When the reaction SiClCH3* → CH3* + SiCl* on Si-terminated HfSi(210) (axes b < c < a) is calculated with optB88-vdW//rev-vdW-DF2 (remark: not checked against measurements), the energy change of the surface reaction, each species adsorbed on its own is 0.81 eV.

When the ligand redistribution Rh(CH2CHCH2)(CO)2(g) + In(CH3)3(g) → Rh(CH3)(CO)2(g) + In(CH2CHCH2)(CH3)2(g) is calculated with CCSD(T)//ωB97X-D3(BJ) (remark: not checked against measurements), the enthalpy of reaction at 298 K is 163.1 kJ mol⁻¹.